Formula; Space group; System; Theory; Remark; Result
MgCu2-type Fe2Y(111); -; outermost layer Fe, subsurface Y; r²SCAN; -; work function φ 3.2 eV
alpha-aluminum(III) oxide; R-3c, No. 167; complex formed by a vacant O site and a C-for-Al substitution (Va_O–C_Al); HSE06; "C_Al–v_O(+3) may not be converged; C_Al–v_O can rearrange into a lower defect"; μ_spin(q = +3) 0 Bohr magnetons
BaO16V8(010); P-1, No. 2; outermost layer half a plane of O, subsurface 2 V; r²SCAN; -; work function φ 4.8 eV
rutile SnO2; P42/mnm; N on O's site next to a vacancy of O; HSE06; -; "complex binding energy (N_O^0 + Va_O^+2 -> (N_O–Va_O)^+2, > 0 is attractive) 0.36 eV; complex binding energy (N_O^0 + Va_O^+1 -> (N_O–Va_O)^+1, > 0 is attractive) 1.38 eV"
NiO8Se2Sr(10-14); R-3, No. 148; outermost layer O, subsurface O and O, from the bulk band edges; r2SCAN+U; -; E_vac − E_CBM 4.1 eV
CuAu-I ordered InGaAs2; P-4m2; C on As's site next to interstitial H, an ordered alloy; HSE06; -; complex binding energy (C_As^-1 + H_i^+1 -> (C_As–H_i)^0, > 0 is attractive) 1.48 eV
Ca3In2As4; Pnnm; O on As's site, site 4g at 0.26 0.57 0, in the growth that favours it most; r2SCAN+rVV10 with HSE06 band edges; -; "formation energy at the VBM for charge state +1 1.78 eV; formation energy at the VBM for charge state 0 2.25 eV; formation energy at the VBM for charge state -1 2.74 eV"
C5A3 (C5A3); -; (010) face, outermost layer 2 O (out of CaO2), subsurface half a plane of Al2O2, Ca (out of CaO2) and 2 O, from the bulk band edges; r²SCAN; -; E_vac − E_CBM 1.7 eV
F2OPt; Pca21, No. 29; antisite O on the F sublattice (O_F), site 4a at 0.16 0.73 0.17, in equilibrium with the phases into which the crystal would decompose; r2SCAN+rVV10 with HSE06 band edges; further charges may be stable; defect formation enthalpy with the Fermi energy at midgap 0.71 eV
Ag2O11Ta4; R-3c, No. 167; H at an interstitial site (H_i), in equilibrium with the phases into which the crystal would decompose; r2SCAN with HSE06 band edges; -; "formation energy at the VBM for charge state +1 -1.29 eV; formation energy at the VBM for charge state -1 5.23 eV"
K3Os(SO2)(CN)4·H2O(010); P-1, No. 2; outermost layer H, subsurface OH (out of ONH), N (out of ONH) and KC, from the bulk band edges; r2SCAN+rVV10; -; ionization potential 5.5 eV
Ba5Bi2P; C2/c; (001) surface, ending in Ba over Ba and BaBi and, on the other side, ending in Ba over BaBi; r2SCAN+rVV10; -; "γ_avg 0.54 J/m2; mean direction-averaged surface stress (tensile positive) 0.2 N/m"